First-principles data

- Cu2HgGeS4 [Pc]: hybrid DFT (HSE06) computed band gap 1.24 eV; vs measured: Cu2HgGeS4 (high-temperature orthorhombic, Pmn21): band gap = 1.6 eV
- BN [Fmm2]: hybrid DFT (HSE06) computed band gap 4.99 eV; vs measured: BN (hexagonal (α-BN), P63/mmc): band gap = 6.0 eV (approximate)
- RbHBrF [No. 46]: DFT (r2SCAN) computed band gap 4.95 eV
- KZnP [No. 194]: evGW0 computed band gap 1.96 eV
- Ta2OsIrSb2 [No. 122]: DFT (PBE) computed band gap 0.00 eV
- LuBiWO6 [No. 9]: hybrid DFT (HSE06) computed band gap 3.92 eV
- LiYNiSi [F-43m]: DFT (r2SCAN) computed band gap 0.74 eV
- Sr3SnSe4 [No. 123]: r²SCAN+rVV10 computed band gap 0.77 eV